Calculated properties

[r2SCAN+rVV10] CuHg₂InSe₄ in Cm, #8: ΔEf = -0.36 eV per atom
[r2SCAN] Hf3ZrN in Cm, (100) surface: surface energy = 2.15 J m-2
[r2SCAN] Tb₂Tl in Pmmn, #59: bulk modulus = 58 GPa
[r2SCAN] ZrRh7 in Fm-3m: transport spin polarisation Pt (negative for minority spin) = 0.00 %, lowest plasma frequency ωp along any direction = 6.63 eV, ωp (maximum over directions) = 6.63 eV, ρ0λ = 6.3 10⁻¹⁶ Ω m², ρ0λ along the optimal transport axis = 6.3 10⁻¹⁶ Ω m², ρλ figure of merit along the least favorable axis = 6.3 10⁻¹⁶ Ω m²
[r2SCANh] LiAg₇Cd₁₆Al₈S₃₂ in I4̄2m, #121: V/N = 23.1 A^3/atom
[r2SCAN] Co₃Pt(211) in Pm3̄m, #221: work function Φ = 4.70 eV
[r2SCAN+rVV10] HfTeS in P3̄m1, #164: calculated direct band gap = 0.79 eV
[RPBE] MgZnSeS in P3m1, (11-20) surface: Ead of H using RPBE = 1.81 eV